compound	symmetry	system	functional	remark	electron affinity [eV]	expt.
In₃Al₂P₄As	C2	(100) slab, 4.5 Å thin film	DFT-PBEsol	-	4.66	-
AgBi2Se3Cl	P21/m	(010) surface, 10.2 Å film	HISS	-	3.92	-
BaHAt	P4/nmm	(100) slab, 9.4 Å thin film	DFT-r2SCAN	-	1.40	-
Rb2AgTaS4	Fddd	(010) surface, 10.1 Å film	DFT (LDA)	-	3.18	-
CoO₈Cl₂	-	S replacing Cl (S(Cl)) in a sheet, 1 of 6 replaced	DFT-HSE06	doubtful	8.26	-
rubidium gold sulfide (RbAuS₂)	P4/mbm	(100) slab, 15.3 Å thin film	mTASK	-	3.81	-
K₂CdGeO₄	I-4	(100) slab, 14.7 Å thin film	r2SCAN+D3(BJ)-ATM	-	3.27	-
AlSCl	P3m1	sheet, 3 layers	SG4	doubtful	6.95	-
hafnium titanium sulfide (HfTiS₄)	C2/m	2D sheet, 3 layers thick	rVV10	doubtful: the cells may differ in a second way, such as a distortion that only some of them made, so their differences needn't come from the stated change	5.85	-
rubidium chromium fluoride (RbCrF₆)	R-3	(11-20) slab, 3.8 Å thin film	rMS-RPBEl	-	6.92	-
gallium aluminum nitride (Ga₃AlN₄)	Cm	(010) slab, 4.7 Å thin film	DFT (LDA)	-	4.38	-
SnGeO4	Pmmm	(100) surface, 7.6 Å film	DFT-HSE06	-	5.52	-
barium nickel fluoride (BaNiF₄)	Cmc2₁	(010) slab, 14.4 Å thin film	DFT-r2SCAN	-	4.06	-
InAl₂P₂Sb	P3m1	(11-20) slab, 6.1 Å thin film	r2SCAN+SOC	-	4.76	-
calcium lead sulfide (CaPb₄S₅)	Immm	(001) slab, 10.4 Å thin film	LAK	-	3.53	-
Mg5Se4Te	I-4m2	(100) surface, 4.3 Å film	rVV10	-	3.53	-
aluminum oxide (Al₂O₃)	P2₁/c	(010) slab, 18.0 Å thin film	rVV10	-	4.29	Al2O3 (phase not stated): electron affinity 1.92 eV
barium tin sulfide (BaSnS₃)	Pnma	(010) slab, 5.9 Å thin film	r2SCAN+D3(BJ)	-	3.58	-
AlGeTe3	P-31m	sheet, 2 layers	PBEsol+D3(BJ)	-	3.97	-
magnesium titanium nitride (MgTiN₂)	R-3m	(11-20) slab, 13.5 Å thin film	HISS	-	2.74	-
Mg2Al2S3Te2	P-3m1	sheet, 1 layer	rev-vdW-DF2	-	2.97	-
MgZnO2	-	(001) film, about 12 Å thick ({110} on the underlying cubic axes)	HSE06@PBE	-	4.33	-
Pb₄SnS₄Se	Cm	(010) slab, 8.4 Å thin film	HSE03	-	3.13	-
InGa2TeSe2	Cm	sheet, 2 layers	r2SCAN+D3(BJ)-ATM	doubtful	3.85	-
lithium thallium bromide (Li₃Tl₂Br₅)	C2/m	(010) slab, 4.2 Å thin film	DFT-PBEsol	-	2.45	-
Hg3ZnTe4	I-42m	(100) surface, 9.6 Å film	r2SCAN+D3(BJ)-ATM	-	4.08	-
BaSrZn₂SiSn	P3m1	(11-20) slab, 8.9 Å thin film	optPBE-vdW	-	3.22	-
sodium gold selenide (NaAuSe₂)	P2₁/c	(010) slab, 8.4 Å thin film	vdW-DF-cx	-	4.32	-
YS2	P21/c	(001) surface, 7.7 Å film	DFT-HSE06	-	3.94	-
BiAsS₃	Pnma	(001) slab, 6.5 Å thin film	DFT-HSE06	-	4.53	-
cesium manganese bromide (Cs₂MnBr₆)	-	thin (111)-oriented layer, thickness ≈ 12 Å, indices referred to the ordered cell	N12-SX	-	4.58	-
zirconium tin sulfide (ZrSnS₄)	Pmn2₁	2D sheet, 2 layers thick	DFT-HSE06	-	6.10	-